DFT results

[WC] BiLuO₃ (P3m1): hole mass (harmonic mean over directions) = 0.555 m_e